Simulation summary

## O-site C near the a-Al2O3/a-InGaZn4O7 interface, within non-crystalline InGaZn4O7, 1.9 Å from interface no. 1
HSE06 results
remark: one site in one model; one charge is only metastable; the glass itself may hold the carrier; includes a wider rearrangement of the stack; an unsure charge correction; this method missed its lab check
(+6/+4) charge transition level above the VBM of amorphous InGaZn4O7: 3.16 eV

## C on O's site near the interface of amorphous HfO2 on amorphous InGaZn4O7, 3.7 Å into the amorphous InGaZn4O7 from interface 1
TASK results
remark: one site in one model; a metastable level in HSE06; the glass itself may hold the carrier; a nearby site is lower; a lower state of another sort isn't counted; includes a wider rearrangement of the stack; the same calculation in HSE06 missed its lab check
(+6/+5) charge transition level above the VBM of amorphous InGaZn4O7: 1.58 eV